Calculated properties

When La2O3 (hexagonal, P-3m1) is measured, the formation enthalpy is -428.6 kcal/mol (298 K).
Task: estimate the r2SCAN+U result for cubic lanthanum oxide (Ia3̄).
Answer: ΔHf -3.77 eV/atom

Task: estimate the r2SCAN meta-GGA result for the (2 1 0) facet of VTi₂O₄ (Fdd2).
Answer: surface energy per unit area 1.54 J/m²

Q: What does r2SCAN meta-GGA give for Ca₃Li₄Si₂N₆ (C2/m)?
A: The net magnetic moment μ is 0.00 μB/atom.

Task: estimate the the RPA on the volume (on r2SCAN's orbitals) result for Rb2Al2O(OH)6 (Aea2).
Answer: volume in the random-phase approximation 11.99 Å³ per atom

Q: What does r2SCAN meta-GGA give for Zr₃Te₄ (Cmmm)?
A: The cell volume per atom is 27.7 Å³ per atom.

Q: What does r2SCAN meta-GGA give for the (1 0 2) facet of SnGa₂MgN₄ (I4̄2m)?
A: The surface energy per unit area is 1.88 J/m².

Q: What does r2SCAN+rVV10 give for ZrSeS (P2₁/m)?
A: The ΔHf is -1.68 eV/atom.

Task: estimate the r2SCAN meta-GGA result for Ir₂Ti₂La (I4/mmm).
Answer: B0 142 GPa

Task: estimate the r2SCAN meta-GGA result for TiV3 (Fm-3m).
Answer: shear modulus 51 GPa and elastic modulus (E) 131 GPa

Task: estimate the r2SCAN meta-GGA result for the (0 0 1) facet of ZrCrCuSe₄ (Imma).
Answer: surface energy per unit area 0.52 J/m²

Task: estimate the r2SCAN meta-GGA result for the (1 1 0) facet of MgRb₆Br₈ (Fm3̄m).
Answer: surface energy per unit area 0.20 J/m²

Task: estimate the r2SCAN meta-GGA result for Mg₃BO₅H₂F (Pm).
Answer: cell volume per atom 9.0 Å³ per atom

Q: What does HSE06 hybrid DFT give for CdPtSeO6 (P-31c)?
A: The calculated Eg is 3.09 eV.

Task: estimate the r2SCAN meta-GGA result for the (1 1 1) facet of ZnNa₂Si₂O₆ (Fdd2).
Answer: surface energy per unit area 1.13 J/m²

Task: estimate the r2SCAN meta-GGA result for Mn3Fe2 (R-3m).
Answer: shear modulus 55 GPa and elastic modulus (E) 139 GPa

Q: What does r2SCAN+rVV10 give for Si₃Te₂S (P3̄m1)?
A: The shear modulus is 49 GPa and the elastic modulus (E) is 115 GPa.